Relaxed structures from a DFT study of the reaction O-ZnMe* + NH3 → O-Zn(NH2)* + CH4 (co-reactant's ligand exchange; following O-H* + ZnMe2 → O-ZnMe* + CH4; the grafted Zn is bonded to one O of the surface) on α-cristobalite SiO2(101) with 4.9 single silanols per nm²

They can include metastable forms, forms that only their symmetry keeps from distorting, and reference structures, such as a clean host or a free molecule. Many lattices were held, and may come from another functional. Learned potentials proposed many of the starting structures, and made any amorphous part.

A slab (1 C, 18 H, 64 O, 32 Si and 1 Zn atoms), relaxed in r2SCAN+rVV10 with the first 40 atoms held:
116
Lattice="12.8567 0 0 -2.0524 12.6918 0 0 0 25" pbc="T T F"
H 7.08 2.814 6
H 3.353 5.987 6
H -0.375 9.16 6
H 8.755 12.333 6
H 1.73 0.184 6.474
H 10.859 3.357 6.474
H 7.132 6.53 6.474
H 3.405 9.703 6.474
O 5.86 1.102 7.332
O 2.133 4.275 7.332
O 11.262 7.448 7.332
O 7.535 10.621 7.332
Si 6.589 2.542 7.355
Si 2.862 5.715 7.355
Si -0.866 8.888 7.355
Si 8.264 12.061 7.355
Si 2.254 0.294 7.843
O 9.266 0.518 7.774
Si 11.383 3.467 7.843
O 5.539 3.691 7.774
Si 7.656 6.64 7.843
O 1.812 6.864 7.774
Si 3.929 9.813 7.843
O 10.942 10.037 7.774
O 0 2.816 7.898
O 9.129 5.989 7.898
O 5.402 9.162 7.898
O 1.675 12.335 7.898
Si 5.232 0.017 8.345
O 2.383 1.84 8.29
Si 1.505 3.19 8.345
O 11.512 5.013 8.29
Si 10.634 6.363 8.345
O 7.785 8.186 8.29
Si 6.907 9.536 8.345
O 4.058 11.358 8.29
O 7.806 2.577 8.414
O 4.078 5.75 8.414
O 0.351 8.923 8.414
O 9.48 12.096 8.414
Si 9.106 1.721 8.851
O 10.408 2.676 8.866
Si 5.377 4.89 8.855
O 6.68 5.847 8.866
Si 1.651 8.068 8.858
O 2.957 9.018 8.865
Si 10.779 11.238 8.853
O -0.775 12.193 8.866
O 5.274 0.66 9.819
O 1.529 3.827 9.828
O 10.654 7.006 9.823
O 6.915 10.168 9.831
O 10.558 10.666 10.347
O 8.918 1.149 10.351
O 5.181 4.307 10.351
O 1.455 7.527 10.37
Si 4.565 0.399 11.239
O 0.057 2.171 11.237
O 9.17 5.351 11.223
O 1.732 11.675 11.188
Si 0.856 3.582 11.269
Si 9.968 6.762 11.257
O 5.462 8.514 11.271
Si 6.247 9.932 11.276
O 3.544 1.614 11.538
O -0.151 4.801 11.6
O 8.953 7.974 11.587
O 5.235 11.147 11.612
Si 9.39 1.374 11.884
Si 5.637 4.509 11.893
Si 1.908 7.739 11.914
Si 11.053 10.868 11.878
O 7.118 3.92 12.146
O -0.333 10.254 12.084
O 10.854 0.758 12.15
O 3.377 7.121 12.165
O 9.504 2.94 12.258
O 5.735 6.075 12.27
O 2.023 9.295 12.335
O -1.686 12.435 12.261
O 5.718 0.435 12.379
Si 12.405 1.128 12.378
O 2.009 3.58 12.407
Si 8.663 4.314 12.37
O 11.121 6.77 12.391
Si 4.93 7.468 12.4
O 7.41 9.963 12.404
Si 1.196 10.7 12.388
Si 3.328 2.692 12.73
Si -0.404 5.92 12.745
Si 8.731 9.089 12.744
Si 5.001 12.299 12.725
O 8.326 0.594 12.826
O 4.593 3.699 12.832
O 0.85 6.935 12.844
O 10.004 10.083 12.835
O -0.216 1.811 13.841
O 8.899 5.011 13.827
O 1.435 11.459 13.78
O 5.169 8.124 13.872
H 3.24 0.939 14.104
O 3.016 1.885 14.11
H 0.691 1.76 14.176
H 9.806 4.963 14.163
O -0.758 5.191 14.16
H 6.083 8.104 14.191
O 8.383 8.357 14.158
O 4.675 11.611 14.182
H -0.375 4.32 14.32
H 8.745 7.474 14.3
H 5.301 10.958 14.514
Zn 2.562 10.786 15.048
H 3.911 9.074 16.233
C 3.334 9.94 16.569
H 4.005 10.63 17.087
H 2.577 9.597 17.275

A slab (17 H, 1 N, 64 O, 32 Si and 1 Zn atoms), relaxed in r2SCAN+rVV10 with the first 40 atoms held:
115
Lattice="12.8567 0 0 -2.0524 12.6918 0 0 0 25" pbc="T T F"
H 7.08 2.814 6
H 3.353 5.987 6
H -0.375 9.16 6
H 8.755 12.333 6
H 1.73 0.184 6.474
H 10.859 3.357 6.474
H 7.132 6.53 6.474
H 3.405 9.703 6.474
O 5.86 1.102 7.332
O 2.133 4.275 7.332
O 11.262 7.448 7.332
O 7.535 10.621 7.332
Si 6.589 2.542 7.355
Si 2.862 5.715 7.355
Si -0.866 8.888 7.355
Si 8.264 12.061 7.355
Si 2.254 0.294 7.843
O 9.266 0.518 7.774
Si 11.383 3.467 7.843
O 5.539 3.691 7.774
Si 7.656 6.64 7.843
O 1.812 6.864 7.774
Si 3.929 9.813 7.843
O 10.942 10.037 7.774
O 0 2.816 7.898
O 9.129 5.989 7.898
O 5.402 9.162 7.898
O 1.675 12.335 7.898
Si 5.232 0.017 8.345
O 2.383 1.84 8.29
Si 1.505 3.19 8.345
O 11.512 5.013 8.29
Si 10.634 6.363 8.345
O 7.785 8.186 8.29
Si 6.907 9.536 8.345
O 4.058 11.358 8.29
O 7.806 2.577 8.414
O 4.078 5.75 8.414
O 0.351 8.923 8.414
O 9.48 12.096 8.414
Si 9.109 1.72 8.852
O 10.408 2.677 8.867
Si 5.379 4.896 8.853
O 6.682 5.85 8.864
Si 1.65 8.062 8.852
O 2.952 9.021 8.865
Si 10.78 11.236 8.856
O -0.775 12.193 8.865
O 5.225 0.638 9.845
O 1.517 3.839 9.817
O 10.654 7.012 9.82
O 6.937 10.191 9.817
O 1.456 7.448 10.331
O 10.573 10.657 10.349
O 8.93 1.148 10.357
O 5.201 4.341 10.36
O 0.06 2.176 11.24
O 9.179 5.363 11.231
O 5.428 8.545 11.198
Si 6.244 9.941 11.242
Si 4.523 0.446 11.288
Si 0.835 3.602 11.255
Si 9.97 6.778 11.256
O 1.667 11.741 11.316
O 3.581 1.702 11.647
O -0.198 4.807 11.57
O 8.949 7.987 11.578
O 5.228 11.163 11.562
Si 9.4 1.381 11.891
Si 5.659 4.585 11.896
Si 1.915 7.701 11.865
Si 11.056 10.861 11.886
O 3.39 7.095 12.135
O -0.349 10.219 12.126
O 10.862 0.776 12.184
O 7.122 3.961 12.173
O 2.037 9.272 12.173
O -1.681 12.432 12.245
O 9.492 2.946 12.263
O 5.794 6.157 12.256
O 5.703 0.426 12.434
Si 12.426 1.131 12.388
O 1.987 3.654 12.382
Si 8.674 4.333 12.383
O 11.121 6.795 12.393
Si 4.926 7.514 12.355
O 7.382 9.957 12.39
Si 1.192 10.634 12.435
Si -0.41 5.925 12.727
Si 8.714 9.099 12.736
Si 5.018 12.282 12.698
O 8.318 0.599 12.823
Si 3.321 2.834 12.801
O 4.593 3.84 12.848
O 0.863 6.918 12.819
O 9.974 10.104 12.832
O -0.163 1.807 13.846
O 8.929 5.018 13.841
O 5.151 8.253 13.798
O 1.445 11.163 13.909
O -0.764 5.194 14.141
H 6.056 8.204 14.142
O 8.356 8.361 14.145
O 4.693 11.544 14.141
H 0.753 1.779 14.165
O 3.001 2.192 14.235
H 9.848 4.992 14.151
H 4.838 10.585 14.18
H -0.347 4.342 14.317
H 8.721 7.48 14.29
Zn 2.596 12.308 14.674
H 3.775 1.918 14.864
H 5.87 1.515 15.622
N 4.926 1.147 15.677
H 4.706 1.059 16.664

A slab (17 H, 1 N, 64 O, 32 Si and 1 Zn atoms), relaxed in r2SCAN+rVV10 with the first 40 atoms held:
115
Lattice="12.8567 0 0 -2.0524 12.6918 0 0 0 25" pbc="T T F"
H 7.08 2.814 6
H 3.353 5.987 6
H -0.375 9.16 6
H 8.755 12.333 6
H 1.73 0.184 6.474
H 10.859 3.357 6.474
H 7.132 6.53 6.474
H 3.405 9.703 6.474
O 5.86 1.102 7.332
O 2.133 4.275 7.332
O 11.262 7.448 7.332
O 7.535 10.621 7.332
Si 6.589 2.542 7.355
Si 2.862 5.715 7.355
Si -0.866 8.888 7.355
Si 8.264 12.061 7.355
Si 2.254 0.294 7.843
O 9.266 0.518 7.774
Si 11.383 3.467 7.843
O 5.539 3.691 7.774
Si 7.656 6.64 7.843
O 1.812 6.864 7.774
Si 3.929 9.813 7.843
O 10.942 10.037 7.774
O 0 2.816 7.898
O 9.129 5.989 7.898
O 5.402 9.162 7.898
O 1.675 12.335 7.898
Si 5.232 0.017 8.345
O 2.383 1.84 8.29
Si 1.505 3.19 8.345
O 11.512 5.013 8.29
Si 10.634 6.363 8.345
O 7.785 8.186 8.29
Si 6.907 9.536 8.345
O 4.058 11.358 8.29
O 7.806 2.577 8.414
O 4.078 5.75 8.414
O 0.351 8.923 8.414
O 9.48 12.096 8.414
Si 9.106 1.72 8.85
O 10.408 2.675 8.867
Si 5.376 4.891 8.856
O 6.681 5.844 8.867
Si 1.652 8.068 8.854
O 2.956 9.021 8.866
Si 10.78 11.239 8.851
O -0.773 12.194 8.865
O 5.282 0.658 9.823
O 1.539 3.832 9.824
O 10.624 6.993 9.834
O 6.931 10.167 9.827
O 8.921 1.135 10.347
O 5.159 4.308 10.347
O 10.574 10.673 10.348
O 1.459 7.522 10.364
Si 4.574 0.39 11.241
O 0.049 2.187 11.22
O 1.735 11.669 11.172
Si 0.86 3.59 11.262
O 9.181 5.366 11.311
Si 9.976 6.779 11.298
O 5.507 8.479 11.263
Si 6.275 9.901 11.272
O 3.559 1.598 11.564
O -0.135 4.814 11.597
O 8.981 8.003 11.649
O 5.235 11.11 11.586
Si 9.403 1.362 11.877
Si 5.641 4.498 11.884
Si 1.94 7.716 11.899
Si 11.072 10.893 11.874
O 10.869 0.747 12.142
O 7.111 3.866 12.087
O 3.406 7.099 12.142
O -0.319 10.258 12.087
O -1.644 12.463 12.239
O 9.501 2.924 12.252
O 5.757 6.055 12.278
O 2.058 9.283 12.319
O 5.725 0.388 12.391
Si 12.417 1.139 12.363
O 2.011 3.568 12.401
Si 8.637 4.287 12.398
O 11.162 6.784 12.399
Si 4.964 7.457 12.417
O 7.428 9.977 12.4
Si 1.212 10.684 12.363
Si 3.333 2.695 12.737
Si 5.026 12.266 12.689
O 8.344 0.558 12.817
O 4.598 3.696 12.834
Si -0.374 5.924 12.756
Si 8.765 9.139 12.796
O 10.029 10.145 12.849
O 0.887 6.939 12.851
O -0.21 1.829 13.825
O 5.285 8.126 13.843
O 1.522 11.394 13.776
O 8.739 4.886 13.898
O 3.01 1.908 14.129
O 4.737 11.515 14.15
H 3.284 0.979 14.166
H 0.699 1.791 14.157
H -0.44 4.255 14.247
O -0.667 5.191 14.176
H 9.607 5.156 14.221
O 8.583 8.506 14.272
H 7.745 8.051 14.423
H 5.436 10.896 14.405
H 4.59 8.402 14.545
Zn 2.834 10.495 14.668
N 3.589 9.101 15.622
H 2.9 8.44 15.968
H 4.126 9.391 16.434

A slab (17 H, 1 N, 64 O, 32 Si and 1 Zn atoms), relaxed in r2SCAN+rVV10 with the first 40 atoms held:
115
Lattice="12.8567 0 0 -2.0524 12.6918 0 0 0 25" pbc="T T F"
H 7.08 2.814 6
H 3.353 5.987 6
H -0.375 9.16 6
H 8.755 12.333 6
H 1.73 0.184 6.474
H 10.859 3.357 6.474
H 7.132 6.53 6.474
H 3.405 9.703 6.474
O 5.86 1.102 7.332
O 2.133 4.275 7.332
O 11.262 7.448 7.332
O 7.535 10.621 7.332
Si 6.589 2.542 7.355
Si 2.862 5.715 7.355
Si -0.866 8.888 7.355
Si 8.264 12.061 7.355
Si 2.254 0.294 7.843
O 9.266 0.518 7.774
Si 11.383 3.467 7.843
O 5.539 3.691 7.774
Si 7.656 6.64 7.843
O 1.812 6.864 7.774
Si 3.929 9.813 7.843
O 10.942 10.037 7.774
O 0 2.816 7.898
O 9.129 5.989 7.898
O 5.402 9.162 7.898
O 1.675 12.335 7.898
Si 5.232 0.017 8.345
O 2.383 1.84 8.29
Si 1.505 3.19 8.345
O 11.512 5.013 8.29
Si 10.634 6.363 8.345
O 7.785 8.186 8.29
Si 6.907 9.536 8.345
O 4.058 11.358 8.29
O 7.806 2.577 8.414
O 4.078 5.75 8.414
O 0.351 8.923 8.414
O 9.48 12.096 8.414
Si 9.109 1.72 8.852
O 10.408 2.677 8.867
Si 5.38 4.896 8.853
O 6.681 5.851 8.864
Si 1.65 8.063 8.851
O 2.953 9.021 8.865
Si 10.78 11.236 8.855
O -0.775 12.194 8.865
O 5.226 0.639 9.845
O 1.516 3.84 9.818
O 10.652 7.013 9.821
O 6.94 10.193 9.816
O 1.459 7.447 10.33
O 10.576 10.653 10.347
O 8.932 1.142 10.355
O 5.203 4.339 10.36
O 0.05 2.192 11.248
O 9.173 5.374 11.241
O 5.428 8.551 11.198
Si 6.244 9.947 11.24
Si 4.522 0.453 11.287
Si 0.833 3.613 11.257
Si 9.968 6.787 11.258
O 1.659 11.752 11.317
O 3.584 1.712 11.643
O -0.191 4.826 11.569
O 8.952 8.002 11.579
O 5.228 11.17 11.554
Si 9.401 1.382 11.888
Si 5.66 4.587 11.896
Si 1.919 7.71 11.862
Si 11.058 10.867 11.883
O 3.392 7.102 12.138
O -0.349 10.222 12.13
O 10.861 0.776 12.189
O 9.493 2.949 12.25
O 7.121 3.962 12.18
O 2.042 9.283 12.158
O -1.676 12.441 12.228
O 5.795 6.16 12.251
O 5.702 0.427 12.434
Si 12.425 1.135 12.39
O 1.986 3.661 12.383
Si 8.674 4.334 12.387
O 11.12 6.806 12.394
Si 4.929 7.517 12.354
O 7.38 9.968 12.389
Si 1.193 10.639 12.433
Si -0.408 5.942 12.727
Si 8.714 9.114 12.736
Si 5.019 12.285 12.694
O 8.316 0.604 12.821
Si 3.321 2.84 12.801
O 4.592 3.848 12.85
O 0.863 6.937 12.82
O 9.974 10.119 12.832
O 5.159 8.255 13.798
O -0.16 1.793 13.854
O 8.934 5.001 13.852
O 1.452 11.159 13.909
O -0.762 5.213 14.143
H 6.066 8.204 14.139
O 8.351 8.384 14.148
O 4.696 11.542 14.136
H 0.759 1.769 14.167
O 3.003 2.194 14.233
H 9.855 4.978 14.155
H 4.848 10.584 14.175
H -0.314 4.383 14.342
H 8.756 7.527 14.326
Zn 2.612 12.301 14.667
H 3.78 1.912 14.858
H 5.87 1.528 15.6
N 4.931 1.148 15.662
H 4.717 1.064 16.65

A slab (17 H, 1 N, 64 O, 32 Si and 1 Zn atoms), relaxed in r2SCAN+rVV10 with the first 40 atoms held:
115
Lattice="12.8567 0 0 -2.0524 12.6918 0 0 0 25" pbc="T T F"
H 7.08 2.814 6
H 3.353 5.987 6
H -0.375 9.16 6
H 8.755 12.333 6
H 1.73 0.184 6.474
H 10.859 3.357 6.474
H 7.132 6.53 6.474
H 3.405 9.703 6.474
O 5.86 1.102 7.332
O 2.133 4.275 7.332
O 11.262 7.448 7.332
O 7.535 10.621 7.332
Si 6.589 2.542 7.355
Si 2.862 5.715 7.355
Si -0.866 8.888 7.355
Si 8.264 12.061 7.355
Si 2.254 0.294 7.843
O 9.266 0.518 7.774
Si 11.383 3.467 7.843
O 5.539 3.691 7.774
Si 7.656 6.64 7.843
O 1.812 6.864 7.774
Si 3.929 9.813 7.843
O 10.942 10.037 7.774
O 0 2.816 7.898
O 9.129 5.989 7.898
O 5.402 9.162 7.898
O 1.675 12.335 7.898
Si 5.232 0.017 8.345
O 2.383 1.84 8.29
Si 1.505 3.19 8.345
O 11.512 5.013 8.29
Si 10.634 6.363 8.345
O 7.785 8.186 8.29
Si 6.907 9.536 8.345
O 4.058 11.358 8.29
O 7.806 2.577 8.414
O 4.078 5.75 8.414
O 0.351 8.923 8.414
O 9.48 12.096 8.414
Si 9.107 1.721 8.851
O 10.409 2.677 8.867
Si 5.378 4.89 8.854
O 6.679 5.849 8.866
Si 1.651 8.067 8.856
O 2.956 9.019 8.866
Si 10.78 11.238 8.854
O -0.774 12.194 8.866
O 5.26 0.661 9.818
O 1.532 3.836 9.823
O 10.659 7.006 9.823
O 6.901 10.168 9.834
O 5.189 4.3 10.348
O 8.925 1.155 10.356
O 1.451 7.509 10.36
O 10.576 10.67 10.353
Si 4.57 0.413 11.249
O 0.076 2.17 11.231
O 9.159 5.367 11.224
O 1.739 11.688 11.232
Si 0.859 3.589 11.264
Si 9.97 6.771 11.257
O 5.454 8.537 11.304
Si 6.248 9.949 11.291
O 3.547 1.626 11.553
O -0.161 4.797 11.595
O 8.966 7.992 11.582
O 5.248 11.172 11.641
Si 9.409 1.392 11.884
Si 5.648 4.513 11.888
Si 1.912 7.716 11.901
Si 11.068 10.874 11.886
O 3.378 7.088 12.148
O -0.318 10.259 12.109
O 10.871 0.772 12.151
O 7.125 3.918 12.154
O 5.754 6.083 12.245
O 9.523 2.96 12.25
O 2.041 9.275 12.308
O -1.671 12.441 12.267
O 5.74 0.471 12.367
Si 12.423 1.136 12.378
O 2.012 3.603 12.401
Si 8.668 4.324 12.372
O 11.12 6.768 12.395
Si 4.924 7.458 12.401
O 7.424 9.977 12.402
Si 1.218 10.68 12.41
Si 3.329 2.718 12.731
Si -0.406 5.914 12.744
Si 8.742 9.101 12.745
Si 5.019 12.338 12.742
O 8.351 0.622 12.84
O 4.599 3.717 12.833
O 0.852 6.926 12.84
O 10.016 10.093 12.84
O -0.194 1.829 13.836
O 8.905 5.018 13.83
O 1.497 11.37 13.831
O 5.116 8.071 13.897
O 2.996 1.935 14.122
H 3.289 1.013 14.177
H 0.716 1.782 14.166
H 9.816 4.978 14.16
O -0.752 5.18 14.158
H 6.029 8.159 14.207
O 8.396 8.362 14.154
O 4.644 11.701 14.201
H -0.391 4.296 14.296
H 8.731 7.466 14.279
H 5.261 11.25 14.792
Zn 2.752 10.642 14.929
H 4.057 8.908 15.868
N 3.788 9.833 16.197
H 3.328 9.694 17.091
